DFT results

According to r2SCAN, the neutral carbon vacancy (V_C) in Hf2InC MAX phase (32-atom cell) has a density of states within about 0.4 eV of the Fermi level of 0.318 states/eV per atom.
At the PBEsol level, SrInAl2As (P3m1) shows a density of states within about 0.4 eV of the Fermi level of 0.377 states/eV per atom.
At the optB88-vdW level, an iodine-for-tellurium substitution (I_Te) (next to 6 Ge) in Ge2SbAuTe5 (P3m1) (1 in 20) shows a density of states within about 0.4 eV of the Fermi level of 0.477 states/eV per atom.
According to PBEsol, an indium-for-silicon substitution (In_Si) (site 1 of 4) in W3MoSi8 (P2/m) (6.25% In) (remark: doubtful) has a density of states within about 0.4 eV of the Fermi level of 0.187 states/eV per atom.
At the RPBE level, the (010) surface of RhSi (P21/c) (6.9 Å film) shows a density of states within about 0.4 eV of the Fermi level of 0.371 states/eV per atom.
At the r2SCAN level, Ba2NbRuO6 (Fm-3m) (remark: doubtful) shows a density of states within about 0.4 eV of the Fermi level of 0.271 states/eV per atom and a spin polarisation near the Fermi level of -89.77 %.
According to r2SCAN, Nb substituting for Zr (site 4 of 4) in HfZr2TiSi4 (Pm) (12.5% Nb) has a density of states within about 0.4 eV of the Fermi level of 0.319 states/eV per atom.
At the r2SCAN level, the neutral zirconium vacancy (V_Zr) in D023 ZrAl3 (40-atom cell) shows a density of states within about 0.4 eV of the Fermi level of 0.270 states/eV per atom.
According to rSCAN, AlGa3As4 (Pm-3m) has a density of states within about 0.4 eV of the Fermi level of 0.484 states/eV per atom.
According to r2SCAN+D3(BJ), 1T-HfTe2 has a density of states within about 0.4 eV of the Fermi level of 0.181 states/eV per atom.
According to PBE, LiPt2 (Fd-3m) (remark: doubtful) has a density of states within about 0.4 eV of the Fermi level of 0.394 states/eV per atom.
According to PBE, InSb (Pa-3) has a density of states within about 0.4 eV of the Fermi level of 0.179 states/eV per atom.
At the r2SCAN level, Os4Cd3Si3 (C2/m) shows a density of states within about 0.4 eV of the Fermi level of 0.604 states/eV per atom.
According to r2SCAN+D4, a neutral Si vacancy (next to 1 C) in CSi3 (P3m1) (36-atom cell) has a density of states within about 0.4 eV of the Fermi level of 0.109 states/eV per atom.
At the PBEsol level, a tantalum-for-zirconium substitution (Ta_Zr) in Hf2Zr2CN3 (R-3m) (1 in 8) shows a density of states within about 0.4 eV of the Fermi level of 0.275 states/eV per atom.
At the r2SCAN level, an arsenic-for-silicon substitution (As_Si) (next to 3 Co and 6 Ti) in TiCoSi (P31m) (1 in 9) shows a density of states within about 0.4 eV of the Fermi level of 0.597 states/eV per atom, a spin polarisation near the Fermi level of 5.43 %, a net spin moment of the cell of 3.827 μB and a largest spin moment on one atom of 0.573 μB.
At the PBEsol level, neutral antimony on the arsenic site (Sb_As) in In3AsSb2 (P3m1) (24-atom cell) (remark: doubtful) shows a density of states within about 0.4 eV of the Fermi level of 0.052 states/eV per atom.
According to r2SCAN, Y3SeS2 (Immm) has a density of states within about 0.4 eV of the Fermi level of 0.420 states/eV per atom.
At the rev-vdW-DF2 level, a fluorine-for-oxygen substitution (F_O) in CuO (P42/mmc) (1 in 16) shows a density of states within about 0.4 eV of the Fermi level of 0.610 states/eV per atom.
According to rVV10, GeSi4C (P3m1) has a density of states within about 0.4 eV of the Fermi level of 0.121 states/eV per atom.
According to PBE, NbWAl10 (P312) (remark: doubtful: the average over energy may be far from the value at the Fermi level itself, and can even change the other way) has a density of states within about 0.4 eV of the Fermi level of 0.295 states/eV per atom.
At the PBEsol level, marcasite FeTe2 (Pnnm) shows a density of states within about 0.4 eV of the Fermi level of 0.270 states/eV per atom.
According to r2SCAN, neutral platinum on the selenium site (Pt_Se) (site 2 of 4) in Pt5S2Se8 (P-3m1) (45-atom cell) has a density of states within about 0.4 eV of the Fermi level of 0.178 states/eV per atom.
At the PBEsol level, LiMoO3 (R-3c) shows a density of states within about 0.4 eV of the Fermi level of 0.288 states/eV per atom.